SrGdMnCrO₆(001) surface in P2₁; r2SCAN+U (remark: may be polar); surface energy γ: 1.31 J m-2
InVF₆(011̄2) surface in R3̄; r2SCAN; surface energy γ: 0.68 J m-2
Er₄MgMn(331) surface in F4̄3m; r2SCAN; surface energy γ: 1.09 J m-2
Cu₂HgSiTe₂S₂(110) surface in C2; r2SCAN (remark: may be polar); surface energy γ: 0.40 J m-2
strontium monotelluride(102) surface in P4/nmm; r2SCAN+rVV10; surface energy γ: 0.50 J m-2
YAgO₂(213̄0) surface in P6₃/mmc; r2SCAN; surface energy γ: 1.01 J m-2
Mn2CoGe in I-4m2, (001) surface; r2SCAN; surface energy γ: 1.62 J m-2
Na₂FeN₂(121) surface in Ibam; PBEsol; surface energy γ: 0.45 J m-2
ScNi4P2 in R-3m, (0001) surface, no spin; r2SCAN; surface energy γ: 1.46 J m-2
beryllium silicon nitride(101̄0) surface in R32; r2SCAN; surface energy γ: 1.63 J m-2
SrCa₃Pb₂Sn₂Po₆Te₂(001) surface in Fmmm; r2SCAN+rVV10; surface energy γ: 0.38 J m-2
Ta₂₄Os₅Au₃(021) surface in C222; r2SCAN; surface energy γ: 3.01 J m-2